Computed values

Calculations on Ge at the As position in ScAsO3 (R3m, rhombohedral) (substitution level 1/7) with r2SCAN-L yield a net spin moment of the cell of 1 μB and a largest spin moment on one atom of 0.327 μB.